Simulation summary

When the (110) surface of NiSe2 in I41/amd (9.7 Å film) is calculated with r²SCAN, the surface energy γ is 0.43 J m-2.

When the (11-20) surface of PtNi2Cu3 in P3m1 (6.5 Å film) is calculated with HSE (remark: doubtful: it includes the strain energy of another functional's geometry), the surface energy γ is 1.56 J m-2.

When Fe5Ni(010) in C2/m (slab thickness = 7.3 Å) is calculated with HSE (remark: not the ground state; doubtful: it includes the strain energy of another functional's geometry), the surface energy γ is 0.84 J m-2.

We ran GGA-PBEsol on Fe2Co3Ge(10-10) in P-3m1 (slab thickness = 6.9 Å) and found that its surface energy γ is 2.40 J m-2.

We ran DFT-LDA on InAl2NAs2(010) in Cm (slab thickness = 3.7 Å) (remark: doubtful: it includes the strain energy of another functional's geometry) and found that its surface energy γ is 0.68 J m-2.

When LaCoGe3(100) in I4mm (slab thickness = 6.5 Å) is calculated with GGA-PBEsol, the surface energy γ is 1.20 J m-2.

When SrPdSb(11-20) in P63/mmc (slab thickness = 11.2 Å) is calculated with PET-OMat-S (machine-learned potential), the surface energy γ is 0.78 J m-2.

When CuAl2AsSe2(100) in I-4m2 (slab thickness = 5.9 Å) is calculated with GGA-PBEsol, the surface energy γ is 0.65 J m-2.

We ran r²SCAN on VCoSi(11-20) in P63mc (slab thickness = 7.7 Å) and found that its surface energy γ is 2.77 J m-2.

When ScAuAg(100) in P4/nmm (slab thickness = 7.0 Å) is calculated with optB88-vdW (remark: doubtful: it includes the strain energy of another functional's geometry), the surface energy γ is 1.68 J m-2.

We ran SevenNet-0 (machine-learned potential) on the (010) surface of V9Ir in C2/m (4.2 Å film) and found that its surface energy γ is 2.91 J m-2.

When the (001) surface of valentinite (Sb2O3) (slab thickness = 5.4 Å) is calculated with r²SCAN, the surface energy γ is 0.72 J m-2.

We ran GGA-PBEsol on La6Al7(10-11) in R-3m (slab thickness = 9.9 Å) and found that its surface energy γ is 1.11 J m-2.

When EuGa4(100) in I4/mmm (slab thickness = 8.6 Å) is calculated with SevenNet-0 (machine-learned potential), the surface energy γ is 0.52 J m-2.

When AuCu3-type YbIn3(111) (slab thickness = 10.5 Å) is calculated with SevenNet-0 (machine-learned potential), the surface energy γ is 0.47 J m-2.

We ran r²SCAN on BeCd2SeTe2(010) in Imm2 (slab thickness = 6.4 Å) and found that its surface energy γ is 0.36 J m-2.

When the (100) surface of Ni4CuSn in C2/m (11.5 Å film) is calculated with vdW-DF (remark: doubtful: it includes the strain energy of another functional's geometry), the surface energy γ is 2.16 J m-2.

When Sc6MnAs2(10-10) in P-62m (slab thickness = 18.7 Å) is calculated with GGA-PBEsol, the surface energy γ is 1.19 J m-2.

When the (110) surface of Y5RuCu4 in P4/mmm (9.6 Å film) is calculated with HSE (remark: doubtful: it includes the strain energy of another functional's geometry), the surface energy γ is 1.22 J m-2.

We ran MACE-MPA-0 (machine-learned potential) on NbPt6Ni2(100) in C2/m (slab thickness = 16.5 Å) and found that its surface energy γ is 1.83 J m-2.

When the (010) surface of CsAu2P in Cmcm (14.4 Å film) is calculated with PET-MAD-S 1.6 (machine-learned potential), the surface energy γ is 0.20 J m-2.

When ZrCuSi(001) in Pnma (slab thickness = 3.6 Å) is calculated with HSE (remark: doubtful: it includes the strain energy of another functional's geometry), the surface energy γ is 2.13 J m-2.

We ran HSEsol on NiB(110) in I41/amd (slab thickness = 5.2 Å) (remark: doubtful: it includes the strain energy of another functional's geometry) and found that its surface energy γ is 2.05 J m-2.

When NbMnRuIr(110) in F-43m (slab thickness = 8.7 Å) is calculated with r²SCAN, the surface energy γ is 2.50 J m-2.